Crystal  Case  Functional  Remark  Result
single gas-phase pair of neutral Br and Ru atoms  lowest electronic state found, head-on collision, by centre-of-mass energy  scalar-relativistic PBE0  not checked against measurements  minimum interatomic separation R_min in a collision at 1 eV 1.808 Å; minimum interatomic separation R_min in a collision at 3 eV 1.734 Å; minimum interatomic separation R_min in a collision at 10 eV 1.583 Å; minimum interatomic separation R_min in a collision at 30 eV 1.379 Å; minimum interatomic separation R_min in a collision at 100 eV 1.124 Å; minimum interatomic separation R_min in a collision at 300 eV 0.890 Å
an isolated pair of neutral P and Cs atoms  lowest electronic state found, head-on collision, by centre-of-mass energy  scalar-relativistic LDA  not checked against measurements  minimum interatomic separation R_min in a collision at 1 eV 2.033 Å; minimum interatomic separation R_min in a collision at 3 eV 1.891 Å; minimum interatomic separation R_min in a collision at 10 eV 1.668 Å; minimum interatomic separation R_min in a collision at 30 eV 1.425 Å; minimum interatomic separation R_min in a collision at 100 eV 1.123 Å; minimum interatomic separation R_min in a collision at 300 eV 0.829 Å
single gas-phase pair of neutral Be and Mn atoms  lowest electronic state found, head-on collision, by centre-of-mass energy  scalar-relativistic LDA  not checked against measurements  minimum interatomic separation R_min in a collision at 1 eV 1.505 Å; minimum interatomic separation R_min in a collision at 3 eV 1.337 Å; minimum interatomic separation R_min in a collision at 10 eV 1.086 Å; minimum interatomic separation R_min in a collision at 30 eV 0.873 Å; minimum interatomic separation R_min in a collision at 100 eV 0.657 Å; minimum interatomic separation R_min in a collision at 300 eV 0.460 Å
an isolated pair of neutral He and I atoms  lowest electronic state found, head-on collision, by centre-of-mass energy  scalar-relativistic Hartree-Fock  not checked against measurements  minimum interatomic separation R_min in a collision at 1 eV 2.048 Å; minimum interatomic separation R_min in a collision at 3 eV 1.681 Å; minimum interatomic separation R_min in a collision at 10 eV 1.285 Å; minimum interatomic separation R_min in a collision at 30 eV 0.977 Å; minimum interatomic separation R_min in a collision at 100 eV 0.703 Å; minimum interatomic separation R_min in a collision at 300 eV 0.4758 Å
an isolated pair of neutral As and Ir atoms  lowest electronic state found, head-on collision, by centre-of-mass energy  scalar-relativistic r2SCAN  not checked against measurements; lacks spin-orbit coupling, which matters here  minimum interatomic separation R_min in a collision at 1 eV 1.704 Å; minimum interatomic separation R_min in a collision at 3 eV 1.656 Å; minimum interatomic separation R_min in a collision at 10 eV 1.541 Å; minimum interatomic separation R_min in a collision at 30 eV 1.373 Å; minimum interatomic separation R_min in a collision at 100 eV 1.142 Å; minimum interatomic separation R_min in a collision at 300 eV 0.911 Å
single gas-phase pair of neutral Ne and Hf atoms  lowest electronic state found, head-on collision, by centre-of-mass energy  scalar-relativistic ωB97M-V  not checked against measurements  minimum interatomic separation R_min in a collision at 1000 eV 0.507 Å; minimum interatomic separation R_min in a collision at 3000 eV 0.3475 Å
single gas-phase pair of neutral Br and Pt atoms  lowest electronic state found, head-on collision, by centre-of-mass energy  scalar-relativistic MP2  not checked against measurements  minimum interatomic separation R_min in a collision at 300 eV 0.936 Å; minimum interatomic separation R_min in a collision at 1000 eV 0.693 Å; minimum interatomic separation R_min in a collision at 3000 eV 0.510 Å
single gas-phase pair of neutral Sr and Bi atoms  lowest electronic state found, head-on collision, by centre-of-mass energy  scalar-relativistic CCSD(T)  not checked against measurements  minimum interatomic separation R_min in a collision at 300 eV 0.999 Å; minimum interatomic separation R_min in a collision at 1000 eV 0.739 Å; minimum interatomic separation R_min in a collision at 3000 eV 0.534 Å
single gas-phase pair of neutral Ru and I atoms  lowest electronic state found, head-on collision, by centre-of-mass energy  scalar-relativistic CCSD(T)  not checked against measurements  minimum interatomic separation R_min in a collision at 1000 eV 0.715 Å; minimum interatomic separation R_min in a collision at 3000 eV 0.516 Å
single gas-phase pair of neutral Sr and Sn atoms  lowest electronic state found, head-on collision, by centre-of-mass energy  scalar-relativistic CCSD(T)  not checked against measurements  minimum interatomic separation R_min in a collision at 1 eV 2.438 Å; minimum interatomic separation R_min in a collision at 3 eV 2.228 Å; minimum interatomic separation R_min in a collision at 10 eV 1.868 Å; minimum interatomic separation R_min in a collision at 30 eV 1.551 Å; minimum interatomic separation R_min in a collision at 100 eV 1.217 Å; minimum interatomic separation R_min in a collision at 300 eV 0.941 Å
single gas-phase pair of neutral Ag and Hf atoms  lowest electronic state found, head-on collision, by centre-of-mass energy  scalar-relativistic MP2  not checked against measurements  minimum interatomic separation R_min in a collision at 300 eV 0.952 Å
single gas-phase pair of neutral F and Sr atoms  lowest electronic state found, head-on collision, by centre-of-mass energy  scalar-relativistic LDA  not checked against measurements  minimum interatomic separation R_min in a collision at 1 eV 1.439 Å; minimum interatomic separation R_min in a collision at 3 eV 1.392 Å; minimum interatomic separation R_min in a collision at 10 eV 1.272 Å; minimum interatomic separation R_min in a collision at 30 eV 1.088 Å; minimum interatomic separation R_min in a collision at 100 eV 0.860 Å; minimum interatomic separation R_min in a collision at 300 eV 0.659 Å
an isolated pair of neutral Se and Sn atoms  lowest electronic state found, head-on collision, by centre-of-mass energy  scalar-relativistic PBE0  not checked against measurements  minimum interatomic separation R_min in a collision at 1 eV 1.811 Å; minimum interatomic separation R_min in a collision at 3 eV 1.751 Å; minimum interatomic separation R_min in a collision at 10 eV 1.616 Å; minimum interatomic separation R_min in a collision at 30 eV 1.414 Å; minimum interatomic separation R_min in a collision at 100 eV 1.144 Å; minimum interatomic separation R_min in a collision at 300 eV 0.907 Å
single gas-phase pair of neutral Be and F atoms  lowest electronic state found, head-on collision, by centre-of-mass energy  scalar-relativistic ωB97M-V  not checked against measurements  minimum interatomic separation R_min in a collision at 1 eV 0.967 Å; minimum interatomic separation R_min in a collision at 3 eV 0.934 Å; minimum interatomic separation R_min in a collision at 10 eV 0.851 Å; minimum interatomic separation R_min in a collision at 30 eV 0.725 Å; minimum interatomic separation R_min in a collision at 100 eV 0.537 Å; minimum interatomic separation R_min in a collision at 300 eV 0.3345 Å
an isolated pair of neutral N and Co atoms  lowest electronic state found, head-on collision, by centre-of-mass energy  scalar-relativistic Hartree-Fock  not checked against measurements  minimum interatomic separation R_min in a collision at 10 eV 1.191 Å; minimum interatomic separation R_min in a collision at 30 eV 0.939 Å; minimum interatomic separation R_min in a collision at 100 eV 0.709 Å; minimum interatomic separation R_min in a collision at 300 eV 0.538 Å; minimum interatomic separation R_min in a collision at 1000 eV 0.3603 Å; minimum interatomic separation R_min in a collision at 3000 eV 0.2236 Å
single gas-phase pair of neutral Be and Ba atoms  lowest electronic state found, head-on collision, by centre-of-mass energy  scalar-relativistic LDA  not checked against measurements  minimum interatomic separation R_min in a collision at 1000 eV 0.3835 Å; minimum interatomic separation R_min in a collision at 3000 eV 0.2383 Å